HSE06 predicts that the C_N-Oᵢ associate in β-N₄Si₃ (lowest-energy structure taken separately for each charge) (remark: the supercell may bias an open shell's anisotropy; its two charges lie on unlike sites or axes; a charge isn't stable at this strain; not checked against measurements) has a Fermi level above EV at which the stable charge state changes between +1 and 0, for a hydrostatic volume change of +1.5% of 1.445 eV and a Fermi level above EV at which the stable charge state changes between +1 and 0, with +2% biaxial strain in the (001) plane of 2.001 eV. HSE06 predicts that O on As's site in zinc-blende AlAs (space group F-43m) (in its lowest form at each charge) (remark: not checked against measurements) has a Fermi level above EV at which the stable charge state changes between +1 and 0, for a hydrostatic volume change of +1.5% of 1.432 eV. HSE06 gives the Al_Ti-N_O associate in anatase O₂Ti (space group I4₁/amd) (lowest-energy structure taken separately for each charge) (remark: an unsure charge correction; the supercell may bias an open shell's anisotropy; not checked against measurements) a Fermi level above EV at which the stable charge state changes between +4 and +1, for a hydrostatic volume change of +1.5% of 2.339 eV and a Fermi level above EV at which the stable charge state changes between +4 and +1, for the lowest-energy defect orientation at +1% strain under uniaxial stress along [100] of 2.306 eV. HSE06 gives the Mg_Si-Va_O associate in α-quartz O₂Si (lowest-energy structure taken separately for each charge) (remark: the supercell may bias an open shell's anisotropy; its two charges lie on unlike sites or axes; it may have changed its form; not checked against measurements) a Fermi level above EV at which the stable charge state changes between 0 and -1, for a hydrostatic volume change of +1.5% of 4.881 eV and a Fermi level above EV at which the stable charge state changes between 0 and -1, for the lowest-energy defect orientation at +1% strain under uniaxial stress along [100] of 4.860 eV.